| compound | symmetry | system | method | remark | result |
|---|---|---|---|---|---|
| ScAl3 | #221 | Pd substituting for Sc at the (111) antiphase boundary, displacement vector 1/2[1-10], relative to its bulk site | PBEsol on rescaled r²SCAN geometries (VASP) | not checked against measurements; the reference site may not be converged; a lower structure may be missing | segregation energy at a site with 11 aluminum and 1 scandium neighbours, 1.2 Å from the fault centre -0.660 eV; segregation energy at a site with 12 aluminum neighbours, 3.5 Å from the fault centre -0.132 eV |
| Rh | #225 | In solute atom at the (111) surface, unreconstructed vicinal (332) surface, close-packed B-type steps (triangular microfacet), terrace width 12.3 Å, one In per 8.0 Å of step length, relative to In substituting for a surface Rh atom at the terrace center | RPBE on rescaled PBEsol geometries | not checked against measurements | substitutional site energy at a step-edge Rh position -0.29 eV; relative energy of the solute on a first-layer Rh lattice site at the base of the step 0.83 eV; energy of the adatom site at the step, with the extra Rh atom at its bulk chemical potential -0.06 eV; relative energy of the adatom-on-terrace configuration (additional Rh atom taken at the bulk energy per atom) 0.47 eV |
| BAs | #216 | helium interstitial at a coherent twin boundary (CTB) lying on (111), rotation twin, defect charge 0, referenced to its lowest-energy bulk configuration | PBEsol on rescaled r²SCAN geometries (VASP) | not checked against measurements | site energy E_site for a position adjacent to 3 B and 3 As, offset 0.1 Å from the middle of the fault toward the anion-polar face -0.378 eV |
| GaAs | F-43m | Mn on Ga's site at the antiphase boundary on (110), after sliding sideways from the ideal structure, charge -1, relative to its site in the bulk | PBEsol on rescaled r²SCAN geometries (VASP) | not checked against measurements; the reference site may not be converged | segregation energy at a site with 1 gallium and 3 arsenic neighbours, 0.9 Å from the fault centre 0.366 eV; segregation energy at a site with 4 arsenic neighbours, 3.0 Å from the fault centre -0.084 eV |
| Si | #227 | K interstitial at the (111) ISF, charge state +1, relative to its most stable bulk site | r²SCAN (VASP) | not checked against measurements | segregation energy at a site with 5 silicon neighbours, 9.9 Å from the fault centre 0.486 eV |
| Ag | #225 | In replacing Ag at the coherent twin interface with (111) twin plane, ΔE = E(site) − E(bulk site) | RPBE on rescaled r²SCAN geometries (VASP) | not checked against measurements | E_site at d = 0.0 Å from the fault center (hexagonal layer) -0.014 eV; site energy ΔE in a cubic (ABC) stacking environment, 2.4 Å from the central plane of the planar defect -0.003 eV |